{"compound": "Ba2CoZr3F20", "space_group": "P1", "method": "DFT (r2SCAN)", "shear modulus [GPa]": 17, "modulus of elasticity [GPa]": 45}
{"compound": "(010)-oriented Zn2InSb5 surface", "space_group": "Cm", "method": "RPBE", "adsorption energy of COOH calculated with the RPBE functional [eV]": 0.02}
{"compound": "BaCrTeO6", "space_group": "C2", "method": "r2SCAN+U", "E_f [eV atom⁻¹]": -2.08}
{"compound": "m-GaTe", "system": "Ni_i", "method": "the study of a defect (r2SCAN+rVV10, against HSE06's band edges)", "defect formation energy E_f (EF at midgap, most favorable chemical potentials) [eV]": 1.00, "formation energy of the interstitial with the Fermi level at midgap, referenced to the pure element [eV]": 0.74}
{"compound": "MgO", "space_group": "F-43m", "method": "TDDFT on the F centre (PBE0, in an embedded cluster)", "mean F-band absorption energy E_abs from time-dependent DFT [eV]": 4.35, "lowest F-center absorption energy (TDDFT) [eV]": 4.35, "TD-DFT splitting of the F-centre absorption band [eV]": 0.00}
{"compound": "Y4Sb3Se", "space_group": "R-3m", "method": "DFT (r2SCAN)", "net magnetic moment μ [Bohr magnetons per atom]": 0.00}
{"compound": "Tl3AsSe3", "space_group": "R3m", "experimental value": "band gap = 1.3 eV", "method": "G0W0 with spin-orbit coupling", "calculated band gap Eg [eV]": 1.26}
{"compound": "(33-1)-oriented Hg2ZnTe3 surface", "space_group": "Cc", "method": "r2SCAN+rVV10", "E_surf [J/m²]": 0.31}
{"compound": "SnGe2O6", "space_group": "P-31m", "method": "r2SCAN+rVV10", "theoretical density [g/cm3]": 6.61, "cohesive energy (E_coh) [eV atom⁻¹]": 5.09}
{"compound": "C6N16", "space_group": "P63/m", "method": "r2SCAN+rVV10", "shear modulus [GPa]": 8, "modulus of elasticity [GPa]": 20}
{"compound": "K(HF)(H2PO4)", "space_group": "P21/c", "method": "DFT (r2SCAN)", "calculated band gap Eg [eV]": 6.54}
{"compound": "TaNbB", "space_group": "Cmcm", "method": "DFT (r2SCAN)", "E_f [eV atom⁻¹]": -0.58}